We ran PBEsol ΔSCF on r2SCAN+rVV10 geometries on a surface As atom (bonded to In, and to 2 O of the adsorbate; 0.5 Å above the adsorbate-free surface's top heavy atom) beside reacted O3 (split into O2 (on As and Ga) and O (on As and Ga)) on clean (110)-oriented In<sub>0.5</sub>Ga<sub>0.5</sub>As surface (coverage 0.69 per nm²) (remark: its lab check passed, but had no case like this; the alloy is an ordered stand-in; its calibration, in a metal, may not carry over; other products may be lower) and found that its core-level As 3d5/2 binding energy (from the vacuum level of the adsorbate-free surface, calibrated to one measured line) is 47.32 eV.